Task: estimate the ωB97X-D3(BJ) result for the pre-reaction complex of the gas-phase ligand exchange TaH(CH$_3$)$_3$Cl + BH$_3$ → TaH$_2$(CH$_3$)$_3$ + BH$_2$Cl (calculated as a singlet).
Answer: d(Ta–Cl) for the bond broken by the reaction 2.31 angstrom, tantalum-chlorine bond order from Mayer analysis for the bond that the reaction breaks 1.12, d(B–H) for the bond broken by the reaction 1.26 angstrom, boron-hydrogen bond order from Mayer analysis for the bond that the reaction breaks 0.61, Ta-H bond distance (bond that forms during the reaction) 2.02 angstrom and Ta-H Mayer bond order (bond formed by the reaction) 0.32

Task: estimate the ωB97X-D3(BJ) result for the gas-phase reaction TaH(CH$_3$)$_3$Cl + H$_2$ → TaH$_2$(CH$_3$)$_3$ + HCl.
Answer: length of the reacting Ta–Cl bond in the first reactant 2.30 angstrom, MBO of the reacting Ta–Cl bond in reactant 1 1.09, Hirshfeld charge of Ta in the first reactant 0.65 e, reactive hydrogen–hydrogen bond length in the second reactant 0.76 angstrom and MBO of the reacting H–H bond in reactant 2 1.00